DFT results

r2SCAN run on Sr3Mg2Au3In (Amm2) finished: density of states at the Fermi level with spin-orbit coupling = 0.56 per eV per atom
r2SCAN run on Pd3AuSb6Te2 (R-3) finished: density of states at the Fermi level with spin-orbit coupling = 0.46 per eV per atom